Simulation summary

Calculations on the (2 0 1) face of Co2Fe2O3N (space group Cmm2, No. 35) with DFT-r2SCAN (remark: perhaps lowered by a distortion) yield a surface energy γ of 0.94 J/m2.
With r2SCAN+rVV10, we obtain for the (100) surface of Ag2CuPSe4 (space group I-4) a surface energy γ of 0.52 J/m2.
With DFT-r2SCAN, we obtain for the (10-14) surface of AgCdBr3 (space group R-3) (remark: perhaps lowered by a distortion) a surface energy γ of 0.13 J/m2.
With r2SCAN+rVV10, we obtain for the (1 0 0) face of BiZn6InSn4O6 (space group Pm, No. 6) a surface energy γ of 0.41 J/m2.